{"compound": "silanol-terminated SiO2(101) in the α-cristobalite structure, αOH = 4.9 OH/nm² (single silanols only)", "system": "reaction O-H* + GaEt3 → O-GaEt2* + C2H6 (first ligand exchange), 1.63 nm² cell", "method": "HSE06-D3(BJ)//r2SCAN+rVV10", "remark": "r2SCAN+rVV10 missed its lab check on barriers", "energy barrier measured from the adsorbed state [eV]": 0.77, "ETS − E(separated reactants) [eV]": -0.24, "barrier for the back reaction of the adsorbed products [eV]": 1.63, "ΔE‡_overall, largest rise from any state to a subsequent one, desorption step included [eV]": 0.77}
{"compound": "monoclinic HfO2(001) with 7.6 bridging OH nm⁻²", "system": "etch step *Hf + *OH + HI(g) → *Hf-I + H2O(g) (HI turning OH into H2O), 1.06 nm² cell", "method": "r2SCAN+rVV10", "remark": "not checked against measurements; a barrierless path may exist", "energy barrier from the adsorbed state [eV]": 0.12, "ETS − E_separated reactants [eV]": -0.36, "ETS − E_products(ads) [eV]": 0.62, "max_(i<j) (Ej − Ei) along the reaction path, including desorption [eV]": 1.27}
{"compound": "β-Si3N4(0001) with 6.0 NH2 and 6.0 NH per nm²", "system": "etch step (*N)2Si(OH)2 + H2O(g) → (*N)Si(OH)3 + *NH (H2O breaking the Si-N back bond; once the site has reacted with 1 H2O; the site also has a dative bond to *NH2), 1.50 nm² cell", "method": "r2SCAN+rVV10", "remark": "this method missed its lab check on barriers; a higher saddle may lie on the way; a lower path may exist", "energy barrier from the adsorbed state [eV]": 1.15, "ETS − E_separated reactants [eV]": 0.56}
{"compound": "clean GaN(000-1)-(2×2) with Ga adatoms", "system": "reaction AlCl3(g) → AlCl2* + Cl* (dissociative adsorption; AlCl2 goes to the N rest atom and Cl to the Ga adatom) at an adatom and the nearest rest atom (bare Ga and bare N), 1.05 nm² cell", "method": "HSE06-D3(BJ)//r2SCAN+rVV10", "remark": "r2SCAN+rVV10 missed its lab check on barriers", "energy barrier measured from the adsorbed state [eV]": 0.60, "ETS − E(separated reactants) [eV]": -4.33, "reverse activation energy [eV]": 1.21}
{"compound": "Si(111), with one H on each top Si atom", "system": "etch step H2O2(g) → H2O (near the surface, with no covalent bond to it) + O (on its neighbour Si and the site's own Si), with the surface's Si-Si (the named bond) parted (the first reaction of H2O2 near the Si-Si back bond of (*Si)2Si(OH)2; once the site has reacted with 1 H2O), 1.15 nm² cell", "method": "r2SCAN+rVV10", "remark": "this method missed its lab check on barriers; another bond may react more easily", "energy barrier from the adsorbed state [eV]": 0.64, "ETS − E_separated reactants [eV]": 0.12, "reverse activation energy [eV]": 5.67}
{"compound": "clean Ru(0001) surface", "system": "reaction Ru(cymene)(chd) → C16H21Ru* + H* (by C-H scission; Ru(cymene)(chd) = (1,3-cyclohexadiene)(p-cymene)ruthenium) at a full inhibitor layer of aniline (bound by aniline → C6H6N* + ½ H2; 1.9 per nm²), less one molecule per cell,, 1.57 nm² cell", "method": "r2SCAN+rVV10", "remark": "not checked against measurements; a higher saddle may lie on the way; crowded by its periodic images", "reaction barrier from the adsorbed state [eV]": 0.43}
{"compound": "clean W(110) surface", "system": "reaction EtSH → C2H5S* + H* (by C-H scission; EtSH = ethanethiol), 1.13 nm² cell", "method": "optB88-vdW//r2SCAN+rVV10", "remark": "r2SCAN+rVV10 missed its lab check on barriers", "reaction barrier from the adsorbed state [eV]": 0.77, "energy of the transition state with respect to the separated reactants [eV]": -0.90}
{"compound": "clean (100)-oriented TiN surface", "system": "reaction GaMe3 → GaMe2* + Me* (GaMe3 = trimethylgallium), 1.16 nm² cell", "method": "rev-vdW-DF2//r2SCAN+rVV10", "remark": "r2SCAN+rVV10 missed its lab check on barriers; the saddle may be that of another motion", "reaction barrier from the adsorbed state [eV]": 1.28, "energy of the transition state with respect to the separated reactants [eV]": 0.07}